Within GGA-PBEsol, Cu6SrBaSi2 (#11) (superlattice, 2/2 stacking) is found to have a density of states within about 0.4 eV of the Fermi energy of 0.436 states/eV per atom.